{"formula": "4H-SiC", "sg": "P6₃mc, No. 186", "case": "substitutional B on the C site paired with substitutional P on the Si site, 4H polytype, charge +1, spin 1/2, on the quasi-cubic site of C and the quasi-cubic site of Si, about C1 symmetry, nucleus: Si with 4 C at 1.88 to 1.91 Å, 4.78 Å from the atom with the most spin, mean of 2 alike", "xc": "HSE06 hybrid DFT", "remark": "rough, as it's sensitive to the k-mesh; the isotropic part lacks core polarization", "principal ²⁹Si hyperfine value (smallest in size) [MHz]": 3.79, "principal ²⁹Si hyperfine value (middle in size) [MHz]": 13.9, "principal ²⁹Si hyperfine value (largest in size) [MHz]": 14.5}
{"formula": "β-Si3N4", "sg": "P63/m", "case": "Nb on Si's site, charge 0, spin 1/2, about Cs symmetry, nucleus: Si with 4 N at 1.71 to 1.76 Å, 3.0 Å from the atom with the most spin, mean of 2 alike", "xc": "HSE06 hybrid DFT", "remark": "the isotropic part lacks core polarization", "principal ²⁹Si hyperfine value (smallest in size) [MHz]": -15.5, "principal ²⁹Si hyperfine value (middle in size) [MHz]": -16.5, "principal ²⁹Si hyperfine value (largest in size) [MHz]": -17.5}
{"formula": "α-quartz SiO₂", "sg": "P3₂21, No. 154", "case": "substitutional S on the O site paired with substitutional S on the O site, charge +1, spin 1/2, about C2 symmetry, nucleus: Si with 3 O at 1.59 to 1.60 Å and 1 S at 2.13 Å, 2.13 Å from the atom with the most spin, mean of 2 alike", "xc": "HSE06 hybrid DFT", "remark": "the isotropic part lacks core polarization", "principal ²⁹Si hyperfine value (smallest in size) [MHz]": 12.2, "principal ²⁹Si hyperfine value (middle in size) [MHz]": 13.6, "principal ²⁹Si hyperfine value (largest in size) [MHz]": 14.7}
{"formula": "zinc-blende SiGe", "case": "substitutional Ag on the Si site, an ordered alloy, charge +1, spin 1, about Cs symmetry, nucleus: Si with 4 Ge at 2.38 to 2.40 Å, 6.21 Å from the atom with the most spin, mean of 2 alike", "xc": "HSE06 hybrid DFT", "remark": "the isotropic part lacks core polarization", "principal ²⁹Si hyperfine value (smallest in size) [MHz]": 0.15, "principal ²⁹Si hyperfine value (middle in size) [MHz]": -0.34, "principal ²⁹Si hyperfine value (largest in size) [MHz]": -6.32}
{"formula": "Si", "case": "substitutional Bi paired with the Si self-interstitial, charge 0, spin 1/2, about Cs symmetry, nucleus: Si with 4 Si at 2.29 to 2.45 Å and 1 Bi at 3.06 Å, part of the defect, 3.06 Å from the atom with the most spin", "xc": "HSE06 hybrid DFT", "remark": "the isotropic part lacks core polarization", "principal ²⁹Si hyperfine value (smallest in size) [MHz]": -3.94, "principal ²⁹Si hyperfine value (middle in size) [MHz]": -4.11, "principal ²⁹Si hyperfine value (largest in size) [MHz]": -26.6}